Q: What does r²SCAN give for ScCrRh2 intermetallic (space group P4/mmm)?
A: The mean Sc Bader volume is 9.5 Å³, the mean Cr Bader volume is 11.5 Å³ and the mean Rh Bader volume is 19.9 Å³.

Task: estimate the r²SCAN result for AsBaFe2N2 (space group P2_1/m).
Answer: mean atomic volume 18.1 Å³/atom

Q: What does r²SCAN give for Pd2PtAg (space group Cmmm)?
A: The elastic modulus c11 is 259 GPa, the elastic modulus c12 is 170 GPa, the elastic modulus c13 is 113 GPa, the elastic modulus c22 is 231 GPa, the elastic modulus c23 is 153 GPa and the elastic modulus c33 is 305 GPa.

Task: estimate the r2SCAN+rVV10 result for C18H16BrS8 (space group P-1).
Answer: spectral reflectance R(λ) at 450 nm 18 %, spectral reflectance R(λ) at 550 nm 17 %, spectral reflectance R(λ) at 633 nm 15 % and spectral reflectance R(λ) at 650 nm 16 %

Q: What does r²SCAN give for scandium palladium carbide (Sc4PdC2) (space group Cmcm)?
A: The mean Bader charge on scandium atoms is 1.59 e, the mean Bader charge on palladium atoms is -1.87 e and the mean Bader charge on carbon atoms is -2.24 e.

Q: What does r²SCAN give for AcO8RbTe2 (space group C2/m)?
A: The per-atom electron population of the occupied Te(5s) states is 0.7, the band center ε_5s − E_VBM of occupied Te states is -9.30 eV, the per-atom electron population of the occupied Te(5p) states is 1.3, the band center ε_5p − E_VBM of occupied Te states is -5.14 eV, the per-atom electron population of the occupied O(2p) states is 4.9 and the band center ε_2p − E_VBM of occupied O states is -2.18 eV.

Task: estimate the r2SCAN+rVV10 result for rubidium thallium tantalum selenide (RbTl2TaSe4) (space group I-42m).
Answer: mean Bader charge on rubidium atoms 0.80 e, mean Bader charge on thallium atoms 0.54 e, mean Bader charge on tantalum atoms 1.81 e and mean Bader charge on selenium atoms -0.93 e

Task: estimate the r2SCAN+rVV10 result for Ni(ClO4)2 (space group R-3).
Answer: G 24.3 GPa, Young's modulus E 55.7 GPa, Poisson ratio 0.14, ρ_calc 3.16 g/cm³, hydrostatic bulk modulus 23.4 GPa and A_U 0.87

Q: What does r2SCAN+U give for BaTi6O11 (space group Cmc21)?
A: The electron density-of-states effective mass is 2.7 m0, the 300 K effective density of conduction-band states N_C is 1.1e+20 cm^-3, the E(next same-spin CB) − E(lowest CB) is 0.07 eV, the m_h* is 9.5 m0, the hole density-of-states effective mass is 9.3 m0 and the N_v at room temperature is 7.1e+20 cm^-3.

Task: estimate the r²SCAN result for TiCo2Ni6 (space group C2/m).
Answer: DOS at E_F 0.99 per eV per atom

Q: What does r²SCAN give for magnesium ruthenium oxide (Mg3RuO6) (space group R-3)?
A: The NN Ru–O separation is 1.91 Å and the NN Mg–O separation is 2.02 Å.

Task: estimate the r2SCAN+rVV10 shifted to the HSE06 gap result for PSe3Te (space group P2_1/c).
Answer: RI (long-wavelength limit) 3.01, high-frequency dielectric constant 9.08, 589 nm refractive index 3.60, birefringence in the long-wavelength limit 0.069, birefringence (λ = 589 nm) 0.243 and direct optical absorption onset E_onset at 1 μm⁻¹ 1.66 eV